First-principles data

| compound | case | method | remark | result |
|---|---|---|---|---|
| polar orthorhombic (Pca21) ZrO2 with La on 12.5% of the cation sites, Ti on 6.25% of the cation sites and compensating vacancies on 3.12% of the O sites | stress-free, one quasi-random Zr26La4Ti2O62 cell, single domain, axis 1 the long one and 3 along the polarization as counted from fluorite | DFT (r2SCAN) | not checked against measurements; the polar phase is strongly distorted; functionals disagree widely | piezoelectric stress coefficient e33 0.00 C/m2 |
| wurtzite ZnO with Mg on 50% of the cation sites, with the dopants confined to every second basal plane | stress-free, Zn24Mg24O48 cell, single domain | DFT (LDA) | not checked against measurements | piezoelectric stress coefficient e33 1.60 C/m2; piezoelectric stress coefficient e31 -0.64 C/m2; piezoelectric stress coefficient e15 -0.48 C/m2; effective piezoelectric stress coefficient e31,f of a clamped film -1.61 C/m2 |